Formula	Space group	Case	Theory	Remark	Result
AlAg2BSe4	I-4	(100) facet, 11.5 Å film	DFT-HSE06	-	calculated energy band gap 1.48 eV
Al3InP3Sb	R3m	(11-20) facet, 10.1 Å film	DFT-HSE06	-	average nearest-neighbor distance ⟨dNN⟩ 2.407 Å; z_max − z_min of the slab's atomic positions 9.218 Å; smallest interatomic separation 2.314 Å
chalcopyrite-type CuPN2	-	-	r2SCANh	-	calculated largest eigenvalue gap in the neighborhood of the Fermi level 3.029 eV; calculated energy of the lowest unoccupied state relative to the highest occupied state 3.029 eV
Ga2InBAs4	R3m	Hg atom occupying an In lattice site (Hg_In), 1 in 4	DFT-HSE06	-	ΔE_sub 0.90 eV
ordered In0.5Ga0.5N	Pmc21	(010) facet, 11.6 Å film	r2SCAN+SOC	-	CBM depth below vacuum 4.15 eV
Al4Fe8U	C2/m	neutral Fe vacancy (V_Fe) (site 1 of 2), 26-atom cell	DFT-PBEsol	doubtful	avg. 1NN radial relaxation around the defect (+ outward, − inward) -0.038 Å; largest displacement magnitude among host-lattice atoms 0.109 Å
BiLa3Se2	P-3m1	(10-10) facet, 15.2 Å film	DFT-r2SCAN	-	average nearest-neighbor distance ⟨dNN⟩ 3.028 Å; z_max − z_min of the slab's atomic positions 13.77 Å; smallest interatomic separation 2.895 Å
La2Ir4InGa3	P-4m2	-	HSE12s	-	bulk modulus 141 GPa
gallium(II) oxide	-	slab cut parallel to the (110) plane, about 9 Å thick, with In for the outermost Ga	HSE03	doubtful: a missing or small moment may come from starting with too little spin, or none	calculated energy band gap 0.00 eV
Hg2Cd4S3Se3	Pmm2	-	DFT-HSE06	-	calculated largest eigenvalue gap in the neighborhood of the Fermi level 1.107 eV; calculated energy of the lowest unoccupied state relative to the highest occupied state 1.107 eV
Nb2Ta5	I4/mmm	(001) facet, 11.5 Å film	SevenNet-l3i5 (machine-learned potential)	-	surface energy 2.09 J/m2
Ga4CuAg	P4/mmm	-	EV93	-	density of states N(E) averaged over approximately EF ± 0.2 eV 0.288 states/eV per atom